Relaxed structures from a DFT study of TaAl3 (I4/mmm); D022 structure, in uniaxial strain normal to (110)

They can include metastable forms, forms that only their symmetry keeps from distorting, and reference structures, such as a clean host or a free molecule. Many lattices were held, and may come from another functional.

The crystal (TaAl3), relaxed in r2SCAN with its uniaxial tensile strain held at 1.2% and no other strain:
{"group": "Fmmm", "cell": {"a": 5.421, "b": 5.486, "c": 8.496}, "sites": [["Al", "4a", 0, 0, 0], ["Al", "8f", 0.25, 0.25, 0.25], ["Ta", "4b", 0, 0, 0.5]]}

The crystal (TaAl3), relaxed in r2SCAN with its uniaxial tensile strain held at 3% and no other strain:
{"group": "Fmmm", "cell": {"a": 5.421, "b": 5.583, "c": 8.496}, "sites": [["Al", "4a", 0, 0, 0], ["Al", "8f", 0.25, 0.25, 0.25], ["Ta", "4b", 0, 0, 0.5]]}

The crystal (TaAl3), relaxed in r2SCAN with its uniaxial tensile strain held at 6% and no other strain:
{"group": "Fmmm", "cell": {"a": 5.421, "b": 5.746, "c": 8.496}, "sites": [["Al", "4a", 0, 0, 0], ["Al", "8f", 0.25, 0.25, 0.25], ["Ta", "4b", 0, 0, 0.5]]}

The crystal (TaAl3), relaxed in r2SCAN with its uniaxial tensile strain held at 9% and no other strain:
{"group": "Fmmm", "cell": {"a": 5.421, "b": 5.908, "c": 8.496}, "sites": [["Al", "4a", 0, 0, 0], ["Al", "8f", 0.25, 0.25, 0.25], ["Ta", "4b", 0, 0, 0.5]]}

The crystal (TaAl3), relaxed in r2SCAN with its uniaxial tensile strain held at 12% and no other strain:
{"group": "Fmmm", "cell": {"a": 5.421, "b": 6.071, "c": 8.496}, "sites": [["Al", "4a", 0, 0, 0], ["Al", "8f", 0.25, 0.25, 0.25], ["Ta", "4b", 0, 0, 0.5]]}

The crystal (TaAl3), relaxed in r2SCAN with its uniaxial tensile strain held at 15% and no other strain:
{"group": "Fmmm", "cell": {"a": 5.421, "b": 6.234, "c": 8.496}, "sites": [["Al", "4a", 0, 0, 0], ["Al", "8f", 0.25, 0.25, 0.25], ["Ta", "4b", 0, 0, 0.5]]}

The crystal (TaAl3), relaxed in r2SCAN with its uniaxial tensile strain held at 18% and no other strain:
{"group": "Fmmm", "cell": {"a": 5.421, "b": 6.396, "c": 8.496}, "sites": [["Al", "4a", 0, 0, 0], ["Al", "8f", 0.25, 0.25, 0.25], ["Ta", "4b", 0, 0, 0.5]]}

The crystal (TaAl3), relaxed in r2SCAN with its uniaxial tensile strain held at 21% and no other strain:
{"group": "Fmmm", "cell": {"a": 5.421, "b": 6.559, "c": 8.496}, "sites": [["Al", "4a", 0, 0, 0], ["Al", "8f", 0.25, 0.25, 0.25], ["Ta", "4b", 0, 0, 0.5]]}

The crystal (TaAl3), relaxed in r2SCAN with its uniaxial tensile strain held at 24% and no other strain:
{"group": "Fmmm", "cell": {"a": 5.421, "b": 6.722, "c": 8.496}, "sites": [["Al", "4a", 0, 0, 0], ["Al", "8f", 0.25, 0.25, 0.25], ["Ta", "4b", 0, 0, 0.5]]}

The crystal (TaAl3), relaxed in r2SCAN with its uniaxial tensile strain held at 27% and no other strain:
{"group": "Fmmm", "cell": {"a": 5.421, "b": 6.884, "c": 8.496}, "sites": [["Al", "4a", 0, 0, 0], ["Al", "8f", 0.25, 0.25, 0.25], ["Ta", "4b", 0, 0, 0.5]]}

The crystal (TaAl3), relaxed in PBEsol with its uniaxial tensile strain held at 1.2% and no other strain:
{"group": "Fmmm", "cell": {"a": 5.417, "b": 5.482, "c": 8.503}, "sites": [["Al", "4a", 0, 0, 0], ["Al", "8f", 0.25, 0.25, 0.25], ["Ta", "4b", 0, 0, 0.5]]}

The crystal (TaAl3), relaxed in PBEsol with its uniaxial tensile strain held at 3% and no other strain:
{"group": "Fmmm", "cell": {"a": 5.417, "b": 5.579, "c": 8.503}, "sites": [["Al", "4a", 0, 0, 0], ["Al", "8f", 0.25, 0.25, 0.25], ["Ta", "4b", 0, 0, 0.5]]}

The crystal (TaAl3), relaxed in PBEsol with its uniaxial tensile strain held at 6% and no other strain:
{"group": "Fmmm", "cell": {"a": 5.417, "b": 5.742, "c": 8.503}, "sites": [["Al", "4a", 0, 0, 0], ["Al", "8f", 0.25, 0.25, 0.25], ["Ta", "4b", 0, 0, 0.5]]}

The crystal (TaAl3), relaxed in PBEsol with its uniaxial tensile strain held at 9% and no other strain:
{"group": "Fmmm", "cell": {"a": 5.417, "b": 5.904, "c": 8.503}, "sites": [["Al", "4a", 0, 0, 0], ["Al", "8f", 0.25, 0.25, 0.25], ["Ta", "4b", 0, 0, 0.5]]}

The crystal (TaAl3), relaxed in PBEsol with its uniaxial tensile strain held at 12% and no other strain:
{"group": "Fmmm", "cell": {"a": 5.417, "b": 6.067, "c": 8.503}, "sites": [["Al", "4a", 0, 0, 0], ["Al", "8f", 0.25, 0.25, 0.25], ["Ta", "4b", 0, 0, 0.5]]}

The crystal (TaAl3), relaxed in PBEsol with its uniaxial tensile strain held at 15% and no other strain:
{"group": "Fmmm", "cell": {"a": 5.417, "b": 6.229, "c": 8.503}, "sites": [["Al", "4a", 0, 0, 0], ["Al", "8f", 0.25, 0.25, 0.25], ["Ta", "4b", 0, 0, 0.5]]}

The crystal (TaAl3), relaxed in PBEsol with its uniaxial tensile strain held at 18% and no other strain:
{"group": "Fmmm", "cell": {"a": 5.417, "b": 6.392, "c": 8.503}, "sites": [["Al", "4a", 0, 0, 0], ["Al", "8f", 0.25, 0.25, 0.25], ["Ta", "4b", 0, 0, 0.5]]}

The crystal (TaAl3), relaxed in PBEsol with its uniaxial tensile strain held at 21% and no other strain:
{"group": "Fmmm", "cell": {"a": 5.417, "b": 6.554, "c": 8.503}, "sites": [["Al", "4a", 0, 0, 0], ["Al", "8f", 0.25, 0.25, 0.25], ["Ta", "4b", 0, 0, 0.5]]}

The crystal (TaAl3), relaxed in PBEsol with its uniaxial tensile strain held at 24% and no other strain:
{"group": "Fmmm", "cell": {"a": 5.417, "b": 6.717, "c": 8.503}, "sites": [["Al", "4a", 0, 0, 0], ["Al", "8f", 0.25, 0.25, 0.25], ["Ta", "4b", 0, 0, 0.5]]}

The crystal (TaAl3), relaxed in PBEsol with its uniaxial tensile strain held at 27% and no other strain:
{"group": "Fmmm", "cell": {"a": 5.417, "b": 6.879, "c": 8.503}, "sites": [["Al", "4a", 0, 0, 0], ["Al", "8f", 0.25, 0.25, 0.25], ["Ta", "4b", 0, 0, 0.5]]}

The crystal (TaAl3), relaxed in RPBE with its uniaxial tensile strain held at 1.2% and no other strain:
{"group": "Fmmm", "cell": {"a": 5.489, "b": 5.555, "c": 8.61}, "sites": [["Al", "4b", 0, 0, 0.5], ["Al", "8f", 0.25, 0.25, 0.25], ["Ta", "4a", 0, 0, 0]]}

The crystal (TaAl3), relaxed in RPBE with its uniaxial tensile strain held at 3% and no other strain:
{"group": "Fmmm", "cell": {"a": 5.489, "b": 5.654, "c": 8.61}, "sites": [["Al", "4b", 0, 0, 0.5], ["Al", "8f", 0.25, 0.25, 0.25], ["Ta", "4a", 0, 0, 0]]}

The crystal (TaAl3), relaxed in RPBE with its uniaxial tensile strain held at 6% and no other strain:
{"group": "Fmmm", "cell": {"a": 5.489, "b": 5.819, "c": 8.61}, "sites": [["Al", "4b", 0, 0, 0.5], ["Al", "8f", 0.25, 0.25, 0.25], ["Ta", "4a", 0, 0, 0]]}

The crystal (TaAl3), relaxed in RPBE with its uniaxial tensile strain held at 9% and no other strain:
{"group": "Fmmm", "cell": {"a": 5.489, "b": 5.983, "c": 8.61}, "sites": [["Al", "4b", 0, 0, 0.5], ["Al", "8f", 0.25, 0.25, 0.25], ["Ta", "4a", 0, 0, 0]]}

The crystal (TaAl3), relaxed in RPBE with its uniaxial tensile strain held at 12% and no other strain:
{"group": "Fmmm", "cell": {"a": 5.489, "b": 6.148, "c": 8.61}, "sites": [["Al", "4b", 0, 0, 0.5], ["Al", "8f", 0.25, 0.25, 0.25], ["Ta", "4a", 0, 0, 0]]}

The crystal (TaAl3), relaxed in RPBE with its uniaxial tensile strain held at 15% and no other strain:
{"group": "Fmmm", "cell": {"a": 5.489, "b": 6.313, "c": 8.61}, "sites": [["Al", "4b", 0, 0, 0.5], ["Al", "8f", 0.25, 0.25, 0.25], ["Ta", "4a", 0, 0, 0]]}

The crystal (TaAl3), relaxed in RPBE with its uniaxial tensile strain held at 18% and no other strain:
{"group": "Fmmm", "cell": {"a": 5.489, "b": 6.477, "c": 8.61}, "sites": [["Al", "4b", 0, 0, 0.5], ["Al", "8f", 0.25, 0.25, 0.25], ["Ta", "4a", 0, 0, 0]]}

The crystal (TaAl3), relaxed in RPBE with its uniaxial tensile strain held at 21% and no other strain:
{"group": "Fmmm", "cell": {"a": 5.489, "b": 6.642, "c": 8.61}, "sites": [["Al", "4b", 0, 0, 0.5], ["Al", "8f", 0.25, 0.25, 0.25], ["Ta", "4a", 0, 0, 0]]}

The crystal (TaAl3), relaxed in RPBE with its uniaxial tensile strain held at 24% and no other strain:
{"group": "Fmmm", "cell": {"a": 5.489, "b": 6.807, "c": 8.61}, "sites": [["Al", "4b", 0, 0, 0.5], ["Al", "8f", 0.25, 0.25, 0.25], ["Ta", "4a", 0, 0, 0]]}

The crystal (TaAl3), relaxed in RPBE with its uniaxial tensile strain held at 27% and no other strain:
{"group": "Fmmm", "cell": {"a": 5.489, "b": 6.971, "c": 8.61}, "sites": [["Al", "4b", 0, 0, 0.5], ["Al", "8f", 0.25, 0.25, 0.25], ["Ta", "4a", 0, 0, 0]]}
